DFT results

We ran PBEsol+D3(BJ) on the (010) facet of Au3In2Bi (#12) (8.1 Å film) and found that its work function Φ is 4.28 eV.
We ran PET-OMat-S (machine-learned potential) on Hf3Si3N8 (#6) and found that its highest phonon frequency at q = 0 for the cell used in the calculation is 976.6 cm⁻¹.
When the (11-20) facet of TiSiC2 (#160) (4.8 Å film) is calculated with MACE-MPA-0 (machine-learned potential), the γ_surf is 2.01 J/m2.
When the point defect In(Ge) in ordered Sn0.5Ge0.5S2 (#82) (1 in 5) is calculated with PBEsol (remark: doubtful), the net spin magnetic moment per cell is 0.925 Bohr magnetons.
When ScGaO3 (#161) is calculated with LDA (remark: doubtful: it includes the strain energy of another functional's geometry), the formation energy is -3.01 eV/atom.
We ran PBE on CuAu (#12) and found that its shortest interatomic distance is 2.649 Å.
When Rb5CuSe3 (#157) is calculated with PBEsol, the computed width of the largest electronic gap close to EF is 0.393 eV and the computed HOMO-LUMO gap is 0.393 eV.
We ran BKS (force field) on the (001) facet of stishovite (silica) (8.1 Å film) and found that its γ_surf is 4.22 J/m2. In experiments on SiO2 (phase not stated), the mean surface energy is 0.307 J/m² (silica).
When the point defect Ge(P) (site 2 of 3) in ordered AlP0.75Sb0.25 (#1) (1 in 12) is calculated with LDA, the computed width of the largest electronic gap close to EF is 0.554 eV and the computed HOMO-LUMO gap is 0.000 eV.
When Se substituting for B (site 2 of 3) in YB4 (P4/mbm) (1 in 32) is calculated with LDA, the N(E) within ~0.4 eV of EF is 0.134 states/eV per atom.
When the (11-20) facet of CdMnTe2 (#164) (6.4 Å film) is calculated with PBE, the mean NN distance is 2.750 Å, the extent of the slab's atomic coordinates along the surface normal is 4.838 Å and the shortest interatomic distance is 2.717 Å.
We ran PBEsol on ordered Ga0.75Al0.25P (#121) and found that its formation energy is -0.45 eV/atom.
We ran PBEsol on the point defect C(i) (q = 0) in Si2CGe (#156) (32-atom cell) and found that its maximum atomic displacement in the host lattice is 1.768 Å.
We ran r²SCAN on the (110) facet of rocksalt lead selenide (#225) (8.6 Å film) and found that its CBM depth below vacuum is 3.42 eV. When PbSe (Fm-3m) is measured, the electron affinity is 4.2 eV.
When the point defect Zn(Ga) in CuGaSe2 (copper gallium diselenide) (#156) (1 in 9) is calculated with PET-OMat-S (machine-learned potential), the energy of substitution is -0.55 eV.
We ran r²SCAN on vanadium replacing hafnium in ordered Hf0.5Ti0.5N (#123) (1 in 8) and found that its N(E) within ~0.4 eV of EF is 0.390 states/eV per atom.
When a neutral Ge vacancy in Ge3Si3N8 (P-6) (28-atom cell) is calculated with PBEsol (remark: doubtful), the maximum spin magnetic moment on a single atom is 0.318 Bohr magnetons.
We ran PBEsol on ordered Cd0.6Zn0.4S (#8) and found that its shortest interatomic distance is 2.318 Å.
We ran HSE06@PBE on a freestanding sheet of MgCd2Cl6 (#162) (3 layers) and found that its computed electronic band gap is 5.25 eV.
When the (11-20) facet of delta-tungsten mononitride (8.5 Å film) is calculated with r²SCAN, the N(E) within ~0.2 eV of EF is 0.461 states/eV per atom.
We ran PBE on the (0001) facet of Au2Cu (#164) (6.7 Å film) and found that its mean NN distance is 2.686 Å, its extent of the slab's atomic coordinates along the surface normal is 4.191 Å and its shortest interatomic distance is 2.686 Å.
We ran PET-OMAD-S (machine-learned potential) on HfTa4C5 (tetratantalum hafnium pentacarbide) (#12) and found that its formation energy is -0.78 eV/atom.
When a neutral P interstitial in TaNbP2 (Imm2) (32-atom cell, from the pure elements) is calculated with optB88-vdW (remark: doubtful: it includes the strain energy of another functional's geometry), the formation energy E_f is 4.06 eV.
When TiSnP2N6 (#44) is calculated with PBE, the compression modulus is 161 GPa.